Simulation summary

Bi₃SbSe₆ (space group P2₁/m)
functional: r2SCAN+rVV10
shear modulus: 10 GPa
Young's modulus: 28 GPa

Fe₁₇Pt₂ intermetallic (space group Fmmm)
functional: DFT-r2SCAN
energy of formation: 0.01 eV/atom

titanium cobalt nickel antimonide Ti₂CoNiSb₂ (space group P-4m2), (112) face, ISPIN = 1
functional: DFT-r2SCAN
surface energy: 1.42 J/m2

cesium lanthanum magnesium telluride CsLaMgTe₃ (space group Cmcm), Li_Mg center
functional: the study of a defect (r2SCAN, against HSE06's band edges, with one trapped carrier's self-interaction removed)
defect's formation energy in mid-gap, under the growth that favours it: 0.08 eV